First-principles data

MoSi$_2$ in I4/mmm, no. 139, brittle cleavage along a (001) sheet of Al solutes occupying Si lattice sites, C11b, Al areal density 2.44 atoms/nm², i.e. 1 per 4 primitive cells of the cleavage plane, no net charge, cleavage between layers separated by 1.33 Å, symmetric Si termination
functional: DFT (r2SCAN)
rigid decohesion energy at an opening of 2.2 Å: 4.604 J/m²
unrelaxed cleavage energy at full separation: 5.003 J/m²

Al-site-doped AlP (F-43m) with 7.6×10²⁰ Zn atoms per cm³ (3.12% of that sublattice), periodically repeated neutral dopants, lattice constants fixed at the undoped r2SCAN values, no SOC
functional: TASK on r2SCAN geometries
remark: not checked against measurements
depth of E$_F$ below the valence-band edge for rigid undoped-host bands with the same hole count: 0.132 eV
Fermi-level density of states N(E$_F$) for the same number of holes in rigid host bands: 8.3e+21 per eV per cm³

CH$_3$CH$_2$I* decomposition to CH$_3$CHI* and H* on the (110) face of molybdenum carrying 2.3 acetylacetonate groups per square nanometer, 1.75 nm² cell, acac: acetylacetonate
functional: harmonic transition-state theory on r2SCAN+rVV10//rev-vdW-DF2
remark: the same calculation in rev-vdW-DF2 missed its lab check on clean surfaces' barriers; the layer has a lower arrangement that the search missed; any barrier to entering the layer is left out
log10 of the reactive uptake coefficient at 300 °C, excluding site blocking by the layer: -2.5

α-cristobalite SiO2(101) with 4.9 single silanols per nm², reaction O-Y(MeCp)2* + O3 → O-Y(MeCp)(MeCpO3)* (oxidant's insertion; following O-H* + Y(MeCp)3 → O-Y(MeCp)2* + MeCpH; the grafted Y is bonded to one O and one OH of the surface), 1.63 nm² cell
functional: rev-vdW-DF2//r2SCAN+rVV10
remark: not checked against measurements; an electron probably moves on adsorption; its electronic state is in doubt; one determinant describes ozone poorly; the surface has already gained unpaired spins
E$_a$ (relative to the adsorbed state): 0.20 eV